First-principles data

Formula & Space group & Functional & Result \\
\hline
C10H10Cl6N2O2U & P-1 & r2SCAN shifted to the HSE06 gap + SOC & absorption threshold for vertical transitions at α = 1 μm⁻¹ 4.38 eV; calculated absorption onset relative to the band gap 0.29 eV; absorption threshold for vertical transitions at α = 10 μm⁻¹ 4.59 eV; optical absorption coefficient for vertical transitions at a wavelength of 589 nm 0.00 per μm; ideal solar cell efficiency η (thickness L = 0.5 μm, direct absorption) 0.0 % \\
intermetallic Hf2PdZn6 & P-3m1 & DFT-r2SCAN & electric field gradient (EFG) V_zz at hafnium nuclei 13.9 ×10²¹ V/m²; Hf-site field-gradient asymmetry parameter 0.00; magnitude of C_Q(Hf) 1132 MHz; highest-frequency Hf NQR line 242 MHz; electric field gradient (EFG) V_zz at palladium nuclei 1.96 ×10²¹ V/m²; Pd-site field-gradient asymmetry parameter 0.00 \\
C17H11Cl2N3Zn & P-1 & r2SCAN+rVV10 & V/N 11 Å3/atom \\
hafnium manganese germanide Hf2Mn3Ge & R-3m & DFT-r2SCAN & Fermi-level DOS projected onto Hf 5d orbitals (per eV per Hf atom) 0.73; Fermi-level DOS projected onto Mn 3d orbitals (per eV per Mn atom) 0.70; Fermi-level DOS projected onto Ge 4s orbitals (per eV per Ge atom) 0.013; Fermi-level DOS projected onto Ge 4p orbitals (per eV per Ge atom) 0.15 \\